Computed values

## monoclinic ordered CsCuCdSe₁.₅S₀.₅ in #8, uniaxially strained by +2.25% along [100]
LMBJ results
remark: doubtful
hole mass (harmonic mean over directions): 2.595 m_e

## Hf3TiC2S2 in P-3m1, +2.4% biaxial strain in the (0001) plane
TPSS results
computed band gap: 0.00 eV

## trigonal BaF₆InV in #149
HSE06 results
volume: 20.4 Å³/atom

## orthorhombic Co₄MoRhRuTa in #38, uniaxially strained by +3% along [100]
HSE06 results
density of states within about 0.2 eV of the Fermi level: 0.464 states/eV per atom
energy relative to the unstrained cell: 15.58 meV/atom
uniaxial stress, positive in tension: 13.43 GPa

## tetragonal HfO₁₀V₂W in #75, at 10 GPa
PET-OMAD-S+D3(BJ) (machine-learned potential) results
volume: 11.1 Å³/atom

## tetragonal FeNiPt₆ in #123, biaxially strained by +2% in the (001) plane
WC results
density of states within about 0.2 eV of the Fermi level: 1.148 states/eV per atom
spin polarisation near the Fermi level: -23.21 %
largest spin moment on one atom: 3.197 μB

## CdHgZn4Se6 in P3m1
PBEsol results
remark: doubtful
elastic Debye temperature: 219.0 K

## monoclinic C₇H₈S in #4, at 2 GPa
HSE06+D3 results
lattice constant a: 5.345 Å
lattice constant b: 4.726 Å
lattice constant c: 11.67 Å
density: 1.409 g/cm³
mean distance to the nearest neighbour: 1.135 Å
shortest distance from H to its first shell of neighbours: 1.078 Å